{"formula": "Ti3CNS", "sg": "P-3m1", "xc": "r2SCAN", "width of the hyperbolic region [eV]": 0.00, "average imaginary part of the interband relative permittivity (800–2500 nm)": 49}
{"formula": "Sr3PdGa3Ge2", "sg": "P-62m", "xc": "r2SCAN", "width of the hyperbolic region [eV]": 0.00, "average imaginary part of the interband relative permittivity (800–2500 nm)": 24}
{"formula": "Ni2InGe", "sg": "P2_1/m", "xc": "r2SCAN", "width of the hyperbolic region [eV]": 0.00, "average imaginary part of the interband relative permittivity (800–2500 nm)": 27}
{"formula": "VRh6Zn", "sg": "P4/mmm", "xc": "r2SCAN", "width of the hyperbolic region [eV]": 0.00, "average imaginary part of the interband relative permittivity (800–2500 nm)": 78}
{"formula": "MgPd2Sn", "sg": "P4/mmm", "xc": "r2SCAN", "width of the hyperbolic region [eV]": 0.00, "average imaginary part of the interband relative permittivity (800–2500 nm)": 13}
{"formula": "HfNbAl2", "sg": "P4/mmm", "xc": "r2SCAN", "width of the hyperbolic region [eV]": 0.00, "average imaginary part of the interband relative permittivity (800–2500 nm)": 33}
{"formula": "Y3Ag5Al6", "sg": "Immm", "xc": "r2SCAN", "width of the hyperbolic region [eV]": 0.00, "average imaginary part of the interband relative permittivity (800–2500 nm)": 40}
{"formula": "Ta6Nb5Ir", "sg": "Immm", "xc": "r2SCAN", "width of the hyperbolic region [eV]": 0.00, "average imaginary part of the interband relative permittivity (800–2500 nm)": 38}
{"formula": "BiSc6S4", "sg": "Cmcm", "xc": "r2SCAN", "width of the hyperbolic region [eV]": 0.00, "average imaginary part of the interband relative permittivity (800–2500 nm)": 38}
{"formula": "Hf3RhIrCuAl3", "sg": "P-6", "xc": "r2SCAN", "width of the hyperbolic region [eV]": 0.41, "average imaginary part of the interband relative permittivity (800–2500 nm)": 32}
{"formula": "TiW7", "sg": "R-3m", "xc": "r2SCAN", "width of the hyperbolic region [eV]": 0.00, "average imaginary part of the interband relative permittivity (800–2500 nm)": 39}
{"formula": "La2Ir5Ga2", "sg": "R-3m", "xc": "r2SCAN", "width of the hyperbolic region [eV]": 0.00, "average imaginary part of the interband relative permittivity (800–2500 nm)": 58}
{"formula": "LaCuAg", "sg": "C2/m", "xc": "r2SCAN", "width of the hyperbolic region [eV]": 0.00, "average imaginary part of the interband relative permittivity (800–2500 nm)": 42}
{"formula": "YSc3Zn2", "sg": "Pmc2_1", "xc": "r2SCAN", "width of the hyperbolic region [eV]": 0.00, "average imaginary part of the interband relative permittivity (800–2500 nm)": 41}
{"formula": "Zr8Ag", "sg": "I4/mmm", "xc": "r2SCAN", "width of the hyperbolic region [eV]": 0.00, "average imaginary part of the interband relative permittivity (800–2500 nm)": 49}
{"formula": "La8In", "sg": "C2/m", "xc": "r2SCAN", "width of the hyperbolic region [eV]": 0.00, "average imaginary part of the interband relative permittivity (800–2500 nm)": 58}
{"formula": "Nb4AuC2Sb", "sg": "P-6m2", "xc": "r2SCAN", "width of the hyperbolic region [eV]": 0.00, "average imaginary part of the interband relative permittivity (800–2500 nm)": 54}
{"formula": "Ca2Pt7ZnP3", "sg": "I-4m2", "xc": "r2SCAN", "width of the hyperbolic region [eV]": 0.00, "average imaginary part of the interband relative permittivity (800–2500 nm)": 37}
{"formula": "Ca3Zn9Ga2", "sg": "Immm", "xc": "r2SCAN", "width of the hyperbolic region [eV]": 0.00, "average imaginary part of the interband relative permittivity (800–2500 nm)": 54}
{"formula": "CaLaPd4Sn2", "sg": "P-6m2", "xc": "r2SCAN", "width of the hyperbolic region [eV]": 0.00, "average imaginary part of the interband relative permittivity (800–2500 nm)": 12}
{"formula": "BaPt2In2", "sg": "C2/c", "xc": "r2SCAN", "width of the hyperbolic region [eV]": 0.00, "average imaginary part of the interband relative permittivity (800–2500 nm)": 32}
{"formula": "Ti4Nb3Al9", "sg": "P4/mmm", "xc": "r2SCAN", "width of the hyperbolic region [eV]": 0.00, "average imaginary part of the interband relative permittivity (800–2500 nm)": 46}
{"formula": "La4AgGa2", "sg": "R-3m", "xc": "r2SCAN", "width of the hyperbolic region [eV]": 0.00, "average imaginary part of the interband relative permittivity (800–2500 nm)": 35}
{"formula": "KZr2Se6", "sg": "Immm", "xc": "r²SCAN+rVV10", "width of the hyperbolic region [eV]": 1.60, "average imaginary part of the interband relative permittivity (800–2500 nm)": 0.62}